DFT results

crystal & space group & system & method & remark & result & experimental value \\
\hline
FeNbTe3 & P21/m & spins ferromagnetic & vdW-DF-cx & - & density of states within about 0.2 eV of the Fermi level 0.497 states/eV per atom; spin polarisation near the Fermi level 10.89 %; largest spin moment on one atom 1.968 μB & - \\
Pt2SSe3 & P3m1 & +2.4% uniaxial strain along [11-20] & PBE+D3(BJ) & doubtful & density of states within about 0.2 eV of the Fermi level 0.207 states/eV per atom & - \\
PY & Fm-3m & - & rev-vdW-DF2 & - & density of states within about 0.2 eV of the Fermi level 0.104 states/eV per atom; shear modulus (Hill average) 63.20 GPa; Young's modulus (Hill average) 153.6 GPa; elastic constant C11 214.9 GPa; elastic constant C12 27.11 GPa; elastic constant C44 48.24 GPa & - \\
orthorhombic PtSi & Pnma & +1% biaxial strain in the (001) plane & PBEsol & - & density of states within about 0.2 eV of the Fermi level 0.240 states/eV per atom & - \\
B2 CoSi & - & - & rSCAN & - & density of states within about 0.2 eV of the Fermi level 0.359 states/eV per atom; mean Fermi velocity 3.847 10⁵ m/s; spin polarisation near the Fermi level -45.06 %; largest spin moment on one atom 0.937 μB; energy relative to the P213 structure 171.0 meV/atom & - \\
WTaO4 & I-4m2 & at 12 GPa, started as F222 & PBEsol & - & density of states within about 0.2 eV of the Fermi level 0.206 states/eV per atom; enthalpy relative to the I-4m2 structure 0.000 meV/atom & - \\
Al4NiRu & R-3m & (10-10) in-plane biaxial strain of +3%, no out-of-plane cell relaxation & AM05 & - & density of states within about 0.2 eV of the Fermi level 0.559 states/eV per atom & - \\
CRuZr & P-62m & (11-20) in-plane biaxial strain of -2.4% & r²SCAN & - & density of states within about 0.2 eV of the Fermi level 0.480 states/eV per atom & - \\
δ′-Ti2N & I41/amd & -1.5% biaxial strain in the (100) plane, other dimensions held & PBEsol & - & density of states within about 0.2 eV of the Fermi level 0.427 states/eV per atom; energy relative to the unstrained cell 9.254 meV/atom; mean in-plane stress, positive in tension -7.404 GPa & - \\
MnTe2Zn & R-3m & - & r²SCAN & - & density of states within about 0.2 eV of the Fermi level 0.434 states/eV per atom; mean Fermi velocity 5.384 10⁵ m/s; spin polarisation near the Fermi level 13.11 %; largest spin moment on one atom 4.000 μB & - \\
AlB2-type B2Hf & P6/mmm & - & PBE & - & density of states within about 0.2 eV of the Fermi level 0.097 states/eV per atom; shear modulus (Hill average) 243.5 GPa; Young's modulus (Hill average) 553.2 GPa; elastic constant C11 598.3 GPa; elastic constant C12 67.64 GPa; elastic constant C13 126.1 GPa & shear modulus = 228 GPa, Young's modulus = 500 GPa (AlB2 type) \\
CdCu2O4Sn & P4mm & - & optB88-vdW & - & density of states within about 0.2 eV of the Fermi level 0.306 states/eV per atom & - \\
γ-TiCu & P4/nmm & - & r²SCAN & - & density of states within about 0.2 eV of the Fermi level 0.580 states/eV per atom; mean Fermi velocity 3.928 10⁵ m/s & - \\
C4NbW3 & Imm2 & (100) in-plane biaxial strain of -1.5% & PBE & - & density of states within about 0.2 eV of the Fermi level 0.377 states/eV per atom; energy relative to the unstrained cell 11.96 meV/atom; mean in-plane stress, positive in tension -11.87 GPa & - \\
C3Li2Sn2 & R3m & at 4 GPa & PBEsol & - & density of states within about 0.2 eV of the Fermi level 0.313 states/eV per atom & - \\
Au3CuSn4 & P2/m & uniaxial strain ε = -3% along [001] & r²SCAN & - & density of states within about 0.2 eV of the Fermi level 0.314 states/eV per atom; energy relative to the unstrained cell 3.525 meV/atom; uniaxial stress, positive in tension -1.825 GPa & - \\